Computed values

With DFT (r2SCAN), we obtain for the (001) surface plane of Mn4AsPo2 (I4/mmm, No. 139) (without spin polarization) a work function of 4.02 eV.
With DFT (r2SCAN), we obtain for the (112) surface plane of Li2La2Ge3 (Cmcm, No. 63) a work function of 3.36 eV.
With DFT (r2SCAN), we obtain for the (100) surface plane of half-Heusler MnNiSb a work function of 4.08 eV.
With DFT (r2SCAN), we obtain for the (100) surface plane of HfTi4N (C2/c, No. 15) a work function of 3.74 eV.
Calculations on the (201) surface plane of Ti4MnInGa2 (P4/mmm, No. 123) with DFT (r2SCAN) yield a work function of 4.37 eV.
With DFT (r2SCAN), we obtain for the (10-1) surface plane of CoSi (P21/c, No. 14) (without spin polarization) a work function of 4.67 eV. Experimentally, CoSi (P213) has a work function of 4.87 eV (polycrystal).
With DFT (r2SCAN), we obtain for the (11-20) surface plane of millerite (NiS) (R3m, No. 160) a work function of 5.59 eV.
With DFT (r2SCAN), we obtain for the (01-11) surface plane of MnFeCo (P-3m1, No. 164) a work function of 3.80 eV.